Simulation summary

Q: What does PET-OMat-S (machine-learned potential) give for inverse perovskite InSc₃N (-1.2% uniaxial strain parallel to [110])?
A: The strain energy is 1.637 meV/atom and the σ_uniaxial (tensile > 0) is -2.483 GPa.

Task: estimate the WC result for ordered Ge₀.₂₅Si₀.₇₅ (space group P-4m2) (+1.5% (001) biaxial strain).
Answer: strain energy 4.473 meV/atom and ⟨σ∥⟩ (tension positive) 2.280 GPa